Simulation summary

UNiGa5 (P4/mmm) was studied in r2SCAN, where its mass per unit volume equals 8.86 g/cm³, its energy relative to the most stable decomposition products equals -12 meV/atom, its cohesive energy equals 3.88 eV atom⁻¹ and its DOS at the Fermi level equals 0.48 per eV per atom.
LiCu3 (I4/mmm) was studied in r2SCAN, where its mass per unit volume equals 7.10 g/cm³, its energy relative to the most stable decomposition products equals 25 meV/atom, its cohesive energy equals 3.32 eV atom⁻¹ and its DOS at the Fermi level equals 0.29 per eV per atom.